Task: estimate the AM05 result for Ga₆PNAs₃Sb (Pm, No. 6).
Answer: energy of mixing from Ga6P2As3Sb and Ga6N2As3Sb in the Pmm2 structure 12.70 meV/atom